Computed values

HSE06 gives V_Si in orthorhombic disilicon dinitride oxide (Si2N2O) [Cmc21] (charge +1, spin 1/2, about C1 symmetry, nucleus: Si with 1 O at 1.62 Å and 3 N at 1.72 to 1.73 Å, 3.42 Å from the atom with the most spin) (remark: the state is in doubt; the isotropic part lacks core polarization) an isotropic ²⁹Si hyperfine coupling a of 7.21 MHz and an axial ²⁹Si hyperfine coupling b (A∥ = a + 2b) of -0.27 MHz.